First-principles data

magnesium diffusion along the CSL heterointerface of Mo(110) and Ti-terminated TiN(111), 14:13 lattice match, 0.8° rotation, strains of 0.2% and -2.7% in TiN by RPBE (remark: the same calculation in r2SCAN missed its lab check; an idealized interface) -> solute segregation energy from the preferred site in bulk molybdenum (negative for binding) -0.02 eV
GB diffusion of H in bcc Mo (along the Σ5(310)[001] STGB) by RPBE (remark: the same calculation in r2SCAN missed its lab check) -> solute segregation energy from the preferred site in bulk molybdenum (negative for binding) -0.74 eV